Compound & Symmetry & Case & Functional & Remark & Result \\
\hline
BiZr & No. 198 & neutral Bi vacancy (V_Bi), 32-atom simulation cell & r2SCAN meta-GGA & doubtful: the result may have an error that comes from the set-up or the analysis & mean radial displacement of the defect's first coordination shell (positive outward) -0.040 Å \\
ordered In₀.₂₅Ga₀.₇₅As₀.₂₅Sb₀.₇₅ & No. 25 & neutral As on the Sb site (As_Sb) (site 3 of 3), 32-atom simulation cell & r2SCAN meta-GGA & - & mean radial displacement of the defect's first coordination shell (positive outward) -0.129 Å; maximum host-atom displacement Δr_max 0.146 Å \\
Mg4GaSn3 & P4/mmm & neutral Ga-on-Sn antisite (site 1 of 2), 32-atom cell & r2SCAN meta-GGA & - & mean radial displacement of the defect's first coordination shell (positive outward) -0.048 Å; maximum host-atom displacement Δr_max 0.073 Å \\
Mg2SiTe4 & I-42m & neutral Si vacancy, 56-atom cell & r2SCAN meta-GGA & - & mean radial displacement of the defect's first coordination shell (positive outward) -0.271 Å; maximum host-atom displacement Δr_max 0.598 Å \\
CuPd₈La₃ & No. 8 & neutral La vacancy (V_La) (next to 4 La and 12 Pd), 36-atom simulation cell & r2SCAN meta-GGA & - & mean radial displacement of the defect's first coordination shell (positive outward) -0.062 Å; maximum host-atom displacement Δr_max 0.731 Å \\
ordered TiSi₀.₇₅Ge₀.₂₅ & No. 10 & neutral Ge vacancy (V_Ge), 32-atom simulation cell & r2SCAN meta-GGA & - & mean radial displacement of the defect's first coordination shell (positive outward) -0.035 Å; maximum host-atom displacement Δr_max 0.132 Å \\
W3VS4Se4 & P3m1 & neutral W vacancy (next to 6 Se), 36-atom cell & r2SCAN+D3(BJ) & - & mean radial displacement of the defect's first coordination shell (positive outward) -0.036 Å; maximum host-atom displacement Δr_max 0.047 Å \\
Ti2TaRu6Al3 & P-3m1 & neutral Ti-on-Al antisite (site 1 of 2), 36-atom cell & r2SCAN meta-GGA & - & mean radial displacement of the defect's first coordination shell (positive outward) -0.015 Å; maximum host-atom displacement Δr_max 0.049 Å \\
CdLiRbS₂ & No. 119 & neutral Li on the Cd site (Li_Cd), 25-atom simulation cell & r2SCAN meta-GGA & - & mean radial displacement of the defect's first coordination shell (positive outward) -0.067 Å; maximum host-atom displacement Δr_max 0.085 Å \\
GdCu2O4 & I41/a & neutral Gd vacancy, 28-atom cell & DFT (PBEsol) & - & mean radial displacement of the defect's first coordination shell (positive outward) 0.184 Å; maximum host-atom displacement Δr_max 0.223 Å \\
ordered In₀.₃₇₅Ga₀.₂₅Al₀.₃₇₅As & No. 8 & neutral Al on the In site (Al_In) (site 2 of 3), 48-atom simulation cell & r2SCAN meta-GGA & - & mean radial displacement of the defect's first coordination shell (positive outward) -0.141 Å; maximum host-atom displacement Δr_max 0.152 Å \\
ordered Ta₀.₅Nb₀.₅W & No. 47 & neutral Nb vacancy (V_Nb), 32-atom simulation cell & r2SCAN meta-GGA & - & mean radial displacement of the defect's first coordination shell (positive outward) -0.075 Å; maximum host-atom displacement Δr_max 0.102 Å \\
keatite (SiO₂) & - & neutral O vacancy (V_O) (site 3 of 3), 36-atom simulation cell & HSE06 hybrid DFT & - & mean radial displacement of the defect's first coordination shell (positive outward) -0.327 Å; maximum host-atom displacement Δr_max 0.372 Å \\
ScCaS₂ & No. 166 & neutral Sc vacancy (V_Sc), 28-atom simulation cell & r2SCAN meta-GGA & - & mean radial displacement of the defect's first coordination shell (positive outward) 0.102 Å; maximum host-atom displacement Δr_max 0.111 Å \\
TaLi₂O₃ & No. 12 & neutral Li vacancy (V_Li) (site 3 of 3), 36-atom simulation cell & r2SCAN meta-GGA & - & mean radial displacement of the defect's first coordination shell (positive outward) 0.072 Å; maximum host-atom displacement Δr_max 0.145 Å \\
Pt5PdGe2Si & Cm & neutral Pt vacancy (site 2 of 3), 27-atom cell & r2SCAN meta-GGA & - & mean radial displacement of the defect's first coordination shell (positive outward) -0.079 Å; maximum host-atom displacement Δr_max 0.340 Å \\